[r2SCAN on HSE06 geometries] baddeleyite-type HfO2, Nb–Mg complex (Nb_Hf–Mg_Hf), charge 0, spin 1/2, about C1 symmetry, nucleus: Nb with 7 O at 1.84 to 2.31 Å, part of the defect, 4.24 Å from the atom with the most spin (remark: not checked against measurements; this charge is never the stable one): quadrupole coupling eQVzz/h of ⁹³Nb = -50.7 MHz